DFT results

Compound	Symmetry	Method	Remark	Formation energy referenced to the P4/mmm phases of MnCoAl$_{2}$ and MnCoIn$_{2}$ [meV per atom]
Mn2Co2AlIn3	Fmmm	DFT-PBE	doubtful: the cell and its end members may not have kept one structure	74.90